DFT results

crystal; space group; system; functional; result
tetragonal WNb4Ta4; No. 139; -; Eliashberg theory (on r²SCAN's linear response, with PBEsol's spin-orbit correction); "superconducting coherence length in the clean limit 43 nm; λ⟨ω²⟩ (r2SCAN, with any SOC correction) 241 meV²; r2SCAN logarithmically averaged phonon energy ħω_log, with the spin-orbit coupling correction if any 13.6 meV"
orthorhombic Hf3CSb; No. 63; -; r²SCAN; "superconducting coherence length in the clean limit 2232 nm; clean-limit London penetration depth (r2SCAN) 68 nm; λ⟨ω²⟩ (r2SCAN) 280 meV²; α²F-weighted log-average phonon energy from r2SCAN 16.2 meV"
monoclinic WNbTa3; No. 12; -; Eliashberg theory (on r²SCAN's linear response, with PBEsol's spin-orbit correction); "superconducting coherence length in the clean limit 64 nm; λ⟨ω²⟩ (r2SCAN, with any SOC correction) 210 meV²; r2SCAN logarithmically averaged phonon energy ħω_log, with the spin-orbit coupling correction if any 14.2 meV"
rhombohedral RuTa8; No. 148; spin-orbit: if heavy; Eliashberg theory (on r²SCAN's linear response, with PBEsol's spin-orbit correction); "superconducting coherence length in the clean limit 125.8 nm; relative spread of the superconducting gap over the Fermi surface (r2SCAN, with any SOC correction) 28 %; λ⟨ω²⟩ (r2SCAN, with any SOC correction) 156 meV²"